Simulation summary

Compound & Space group & Theory & Result \\
\hline
SrAl2S4 (strontium thioaluminate) & P2_1/c & r²SCAN & mass density 2.50 g/cm3; energy relative to competing phases 67 meV per atom; atomisation energy per atom 4.61 eV per atom \\
Ba4Al2Zr2O11 & P6_3/mmc & r²SCAN & mass density 5.75 g/cm3; atomisation energy per atom 6.44 eV per atom \\
Cu2ScAlO4 & C2/m & r²SCAN & mass density 4.82 g/cm3; energy relative to competing phases 59 meV per atom; atomisation energy per atom 5.73 eV per atom \\
ZrGa2Al & I4/mmm & r²SCAN & mass density 6.30 g/cm3; atomisation energy per atom 4.24 eV per atom; electronic density of states at the Fermi level N(E_F) 0.24 per eV per atom \\
LiSrSF & P4/nmm & r²SCAN & mass density 3.45 g/cm3; energy relative to competing phases 41 meV per atom; atomisation energy per atom 4.58 eV per atom \\
EuCuTeF & P4/nmm & r²SCAN & mass density 7.44 g/cm3; energy relative to competing phases 35 meV per atom; atomisation energy per atom 4.36 eV per atom \\
Na3BO3 (sodium orthoborate) & P6_3/m & r²SCAN & mass density 2.51 g/cm3; energy relative to competing phases 30 meV per atom; atomisation energy per atom 4.68 eV per atom \\
LiBeN & P21/c & r²SCAN & mass density 2.10 g/cm3; energy relative to competing phases 46 meV per atom; atomisation energy per atom 4.34 eV per atom \\